Calculated properties

With HISS, we obtain for MgCu2SiSe4 [I-42m] an electron band mass of 0.19 m0. With r²SCAN, we obtain for BaErB2O6 [R-3] (remark: doubtful: the gap is so narrow that the bands may be inverted) an electron band mass of 2.96 m0. Calculations on K5 P1 S1 [P4/mmm, no. 123] with PBEsol+D3 yield an electron band mass of 0.21 m0. With GGA-PBEsol, we obtain for Ba2 Na1 O5 Ta1 [Immm, no. 71] an electron band mass of 0.49 m0. With DFT-LDA, we obtain for K1 Na1 S1 [F4̄3m, no. 216] an electron band mass of 0.31 m0. Calculations on Ag1 S2 Sc1 [P3m1, no. 156] with HISS+SOC yield an electron band mass of 0.89 m0. Calculations on Cd2 Pb1 S2 Te1 [P3m1, no. 156] with r²SCAN yield an electron band mass of 0.30 m0. Calculations on Br5 Fr2 Nb1 Se1 [I4mm, no. 107] with HSE yield an electron band mass of 1.75 m0. Calculations on SrBe2P2 [P-3m1] with r²SCAN yield an electron band mass of 0.41 m0. With r²SCAN+D3(BJ)-ATM, we obtain for Sr4Y3Sc5O16 [Pm] an electron band mass of 0.87 m0. With PBEsol+D3, we obtain for Cs3 F6 Sb1 [R3, no. 146] (remark: doubtful) an electron band mass of 2.00 m0. With r²SCAN, we obtain for Ga2Al2P3Sb [Amm2] (remark: doubtful) an electron band mass of 0.17 m0.